DFT results

1. Σ3 (77$\bar{5}$)/($\bar{1}$ $\bar{1}$ 11)[1$\bar{1}$0] ATGB in fcc Ag: r2SCAN (remark: this method missed its lab check; may depend on the cell's size) GBE (grain boundary energy) 0.372 J m-2, grain-boundary free volume per unit area 0.20 angstrom
2. the asymmetric 61.9° grain boundary (1 -5 5)/(-7 -1 1) (Σ17) in bcc Mo: RPBE (remark: not checked against measurements) grain boundary energy (γ$_{gb}$) 1.77 J m-2